[r2SCAN+rVV10] a free-standing (101) film of 8 cation layers cut from polar orthorhombic (Pca21) ZrO2, polar axis c, with 1 HF taken up on each face per 37 Å² cell (remark: not checked against measurements; it may have no barrier to the lower form; only metastable): ⟨d(F–cation)⟩ for F bound to 1 cation, positive polar face = 1.96 Å, Bader charge of F bound to 1 cation(s) on the +P face, averaged = -0.74 e, mean d(M–O_3c) at the P⁺ surface = 2.13 Å, average Bader charge on O atoms bonded to 3 cations at the positively polarized surface = -1.31 e, mean bond length ⟨d⟩ between OH and its 2 cation neighbours on the face with positive bound charge = 2.20 Å, average Bader charge qB of OH bridging 2 cations on the positively polarised face = -0.70 e
[r2SCAN+rVV10] slab model of the monoclinic Hf₀.₅Zr₀.₅O₂ (011) surface (P21/c, free-standing, 8 cation layers), Hf and Zr in alternate planes, with 1 HF taken up on each face per 38 Å² cell (remark: not checked against measurements; sensitive to the arrangement of H): mean bond length of F bound to 1 cation (at the face with the higher vacuum level) = 1.93 Å, mean Bader charge of F bound to 1 cation (at the face with the higher vacuum level) = -0.72 e, mean M–(μ_3-O) bond distance on the face with the higher vacuum energy level = 2.11 Å, ⟨q_Bader⟩ of O bound to 3 cations at the higher-E_vac surface = -1.31 e, mean bond distance of OH bridging 2 cations on the side with the higher vacuum level = 2.19 Å, mean Bader charge on OH coordinated to 2 cations on the higher-vacuum-level side = -0.67 e